DFT results

At the GFN1-xTB (tight binding) level, anatase TiO<sub>2</sub> (applied [001]–[100] shear of +1.5%) shows an energy relative to the unstrained structure of 0.272 meV atom⁻¹ and a shear stress component of 0.621 GPa. At the r²SCAN level, Cd<sub>3</sub>HgTe<sub>4</sub> (#160) (+0.75% strain applied along the [1-100] axis) shows an energy relative to the unstrained structure of 0.244 meV atom⁻¹ and a stress along the uniaxial loading direction (positive for tension) of 0.298 GPa. At the Stillinger-Weber (force field) level, HgZn4SeTe4 (Cm) (+0.75% biaxial strain in the (001) plane) shows an energy relative to the unstrained structure of 0.722 meV atom⁻¹ and a mean in-plane stress σ<sub>∥</sub> (positive = tensile) of 0.556 GPa. At the r²SCAN level, In<sub>5</sub>P<sub>4</sub>Sb (#44) (under biaxial strain of -3.6% in the (100) plane) shows an energy relative to the unstrained structure of 27.86 meV atom⁻¹ and a mean in-plane stress σ<sub>∥</sub> (positive = tensile) of -4.585 GPa.